We ran PBEsol on r²SCAN geometries on a single interstitial Zr atom in a-Si3N4 (EF = Eg/2 above the VBM) (remark: not checked against measurements; a learned potential made the glass; no lower charge was tried; the guest binds to a flaw of the glass in some cells) and found that its preferred charge state is 0.00 e.
We ran HSE06 on r²SCAN geometries on an H that isn't a hydroxyl's at an O vacancy holding one H (charge 0; with one electron trapped on metals) in low-density a-InGaZnO4 (ρ = 5.53 g/cm³) (remark: not checked against measurements; a learned potential made the glass; such forms are almost never the stable ones; most sites may ionize in a larger cell; some sites aren't minima in HSE06) and found that its isotropic part of the hydrogen-1 hyperfine tensor averaged over 26 sites is 60 MHz, its lowest of 26 site values of the isotropic ¹H hyperfine parameter is 4.0 MHz, its A_iso(¹H) (maximum of 26 sites) is 199 MHz and its spread (1 s.d.) of the isotropic hyperfine constant a_iso of ¹H among 26 sites is 56 MHz.
We ran RPBE//r²SCAN+rVV10 on the reaction Sc(acnac)2* + F* → Sc vacancy + ScF(acnac)2(g) (acnac = 4-iminopent-2-en-2-olate) at a top Sc atom (originally bonded to 5 F) on ScF3(100) at its fivefold site (1.62 nm² cell) (remark: not checked against measurements; a state may be metastable; includes a rearrangement of the surface; the vacancy's form may be peculiar to r2SCAN+rVV10) and found that its energy cost of releasing the etch product from the surface into the gas phase is 1.87 eV.
We ran r²SCAN+rVV10 on the reaction Si-O + CH3OH → Si-OCH3 + H-O of one molecule with one Si-O bond in HfSiO4 with an amorphous structure (in the product, for one typical 1.66 Å Si–O bond, with the attacked Si bonded to 4 O and the leaving O to 1 Si and 2 Hf at 100° and 101° to the bond) (remark: a learned potential made the glass; other bonds change too) and found that its partial charge of the attacked silicon from Bader analysis is 3.22 e, its Bader charge of the leaving oxygen is -1.30 e, its q_Bader(O of the molecule) is -1.37 e and its partial charge (Bader) on the transferred H is 0.65 e.
When HI* dissociation into H* and I* on PF3-covered Ir(111) (PF3 coverage 2.9 nm⁻²) (1.03 nm² of surface per periodic cell) is calculated with harmonic transition-state theory on optB88-vdW//rev-vdW-DF2 (remark: the same calculation in rev-vdW-DF2 missed its lab check on clean surfaces' barriers; any barrier to entering the layer is left out; the saddle is mainly another motion than the bond's breaking), the base-10 logarithm of the reaction probability per incident gas molecule at 300 °C, if not blocked by the layer is 0.0.
We ran RPBE on rescaled rev-vdW-DF2 geometries on the Zr_Si defect 2.6 Å beneath the Si-terminated MnP-type RhSi(011) surface (unit cell with b < a < c) (remark: the same calculation in rev-vdW-DF2 missed its lab check on pure metals) and found that its substitution energy E_sub (Zr on the Si site, elemental solid reference states) is 0.41 eV.
When a Ga atom (bonded to 4 O; 3.61 Å from the defect) at an O vacancy holding one H (charge +1; as H on metal; the missing O was bonded to 2 Ga and 1 Zn; nearest metals Zn at 1.9 Å, Ga at 2.0 Å, Ga at 3.1 Å, Zn at 3.3 Å and Zn at 3.5 Å) in amorphous Ga-Zn-O with Ga:Zn = 1:1 is calculated with HSE06 on r²SCAN geometries (remark: such values missed their lab check; a learned potential made the glass; the sign means little, as η is near 1), the ⁷¹Ga quadrupolar coupling constant C_Q is 12.8 MHz.
We ran r²SCAN+rVV10 on an isolated slab with 8 metal-atom layers built from bulk ferroelectric Pca21 Hf0.5Zr0.5O2 in the (101) orientation (polarized along c, alternating planes of hafnium and zirconium, 3 oxygen per 37 Å² of each face exchanged one-to-one for NH) (remark: not checked against measurements; it may have no barrier to the lower form; only metastable) and found that its interlayer spacing between cation layers 2 and 3 (numbered from the positively polarized surface) is 1.891 Å.